Simulation summary

With DFT (r2SCAN), we obtain for SiO$_{2}$ [C2/m, No. 12] (remark: has imaginary modes) a min. phonon freq. (imag. as negative) of -32 cm⁻¹, an upper limit of the phonon spectrum of 1262 cm⁻¹ and a maximum ω$_{LO}$(Γ) of 1261 cm⁻¹. With DFT (r2SCAN), we obtain for CaSnP$_{2}$O$_{8}$ [C2/m, No. 12] (remark: has imaginary modes) a min. phonon freq. (imag. as negative) of -47 cm⁻¹, an upper limit of the phonon spectrum of 1232 cm⁻¹ and a maximum ω$_{LO}$(Γ) of 1231 cm⁻¹. With DFT (r2SCAN), we obtain for IrBa$_{2}$O$_{4}$ [I4/mmm, No. 139] (remark: has imaginary modes) a min. phonon freq. (imag. as negative) of -103 cm⁻¹. With DFT (r2SCAN), we obtain for AgTa(AsO4)2 [P-3m1] (remark: has imaginary modes) a min. phonon freq. (imag. as negative) of -87 cm⁻¹ and an upper limit of the phonon spectrum of 1056 cm⁻¹. With DFT (r2SCAN), we obtain for BiAgOS [P4/nmm, No. 129] (remark: has imaginary modes) a min. phonon freq. (imag. as negative) of -32 cm⁻¹, an upper limit of the phonon spectrum of 505 cm⁻¹ and a maximum ω$_{LO}$(Γ) of 504 cm⁻¹. With DFT (r2SCAN), we obtain for La3Zn3SbSi2O14 [P321] (remark: has imaginary modes) a min. phonon freq. (imag. as negative) of -47 cm⁻¹, an upper limit of the phonon spectrum of 987 cm⁻¹ and a maximum ω$_{LO}$(Γ) of 985 cm⁻¹. With r²SCAN+U, we obtain for VSnZnF$_{6}$ [P$\bar{3}$1c, No. 163] (remark: has imaginary modes) a min. phonon freq. (imag. as negative) of -41 cm⁻¹ and an upper limit of the phonon spectrum of 469 cm⁻¹. With r²SCAN+U, we obtain for Ni$_{3}$CaBa$_{2}$F$_{12}$ [R$\bar{3}$m, No. 166] (remark: has imaginary modes) a min. phonon freq. (imag. as negative) of -93 cm⁻¹ and an upper limit of the phonon spectrum of 566 cm⁻¹.